Computed values

ZnMgSe2 in P-4m2, interstitial Au (Au_{i}), atomically ordered alloy by r2SCAN+rVV10 with HSE06 band edges (remark: a lower state may be missing) => 0–0 transition energy for hole capture starting from charge state -1 2.30 eV, E_rel (h⁺ capture at q = -1) 0.49 eV, mean phonon energy of the q → q + 1 hole-capture transition with q = -1 26 meV, lower bound to the Huang-Rhys S factor for hole capture at a centre in charge state -1 19.1, classical hole capture barrier from the configuration coordinate diagram (initial charge -1) 1.65 eV, full width at half maximum of the emission band at room temperature for hole capture at charge -1 0.39 eV
WO3 in P21/c, Au on W's site by r2SCAN with HSE06 band edges => E_ZPL (electron capture, initial charge 0) 1.68 eV, structural relaxation energy after a defect of charge 0 captures an electron 1.66 eV
zinc-blende boron phosphide, Pt dopant on a B site (Pt_{B}) by r2SCAN with HSE06 band edges => E_ZPL (electron capture, initial charge +1) 1.08 eV, structural relaxation energy after a defect of charge +1 captures an electron 0.12 eV, mean phonon energy Eph for capture of an electron by the +1 charge state 60 meV, lower bound on the HR factor for electron capture at charge +1 2.0, classical CC-diagram barrier to nonradiative electron trapping by a defect of charge +1 1.87 eV, full width at half maximum of the emission band at room temperature for electron capture at charge +1 0.22 eV
silicon carbodiimide nitride in Aea2, Y dopant on a C site (Y_{C}) by DD-RSH-CAM (remark: this method missed its lab check on levels) => E_ZPL (electron capture, initial charge 0) 3.74 eV, structural relaxation energy after a defect of charge 0 captures an electron 1.62 eV, emission peak energy for radiative electron capture in charge state 0 2.12 eV, full width at half maximum of the emission band at room temperature for electron capture at charge 0 0.84 eV
Ta3N5 in Cmcm, K on Ta's site, on the 8f site with 6 N neighbours at a mean 2.09 Å by DD-RSH-CAM (remark: a charge may not be stable) => E_ZPL (electron capture, initial charge +3) 1.89 eV, structural relaxation energy after a defect of charge +3 captures an electron 0.74 eV, mean phonon energy Eph for capture of an electron by the +3 charge state 63 meV, lower bound on the HR factor for electron capture at charge +3 11.7, classical CC-diagram barrier to nonradiative electron trapping by a defect of charge +3 0.44 eV, emission peak energy for radiative electron capture in charge state +3 1.14 eV
Al3InAs4 in P-43m, W dopant on an In site (W_{In}), atomically ordered alloy by DD-RSH-CAM => 0–0 transition energy for hole capture starting from charge state 0 1.27 eV, E_rel (h⁺ capture at q = 0) 0.19 eV, mean phonon energy of the q → q + 1 hole-capture transition with q = 0 31 meV, lower bound to the Huang-Rhys S factor for hole capture at a centre in charge state 0 6.1, classical hole capture barrier from the configuration coordinate diagram (initial charge 0) 1.55 eV, PL peak position for radiative hole capture by the 0 charge state 1.08 eV
AlInP2 in P-4m2, Zr dopant on an Al site (Zr_{Al}) by HSE06 (remark: this method missed its lab check on levels) => 0–0 transition energy for hole capture starting from charge state 0 1.47 eV, E_rel (h⁺ capture at q = 0) 0.14 eV, mean phonon energy of the q → q + 1 hole-capture transition with q = 0 38 meV, lower bound to the Huang-Rhys S factor for hole capture at a centre in charge state 0 3.8, classical hole capture barrier from the configuration coordinate diagram (initial charge 0) 3.03 eV, PL peak position for radiative hole capture by the 0 charge state 1.32 eV
alpha-tellurium dioxide in P4_12_12, vanadium dopant on a Te site by r2SCAN with HSE06 band edges (remark: this method missed its lab check on levels) => 0–0 transition energy for hole capture starting from charge state 0 2.23 eV, E_rel (h⁺ capture at q = 0) 1.06 eV, mean phonon energy of the q → q + 1 hole-capture transition with q = 0 65 meV, lower bound to the Huang-Rhys S factor for hole capture at a centre in charge state 0 16.2, classical hole capture barrier from the configuration coordinate diagram (initial charge 0) 0.32 eV, full width at half maximum of the emission band at room temperature for hole capture at charge 0 0.67 eV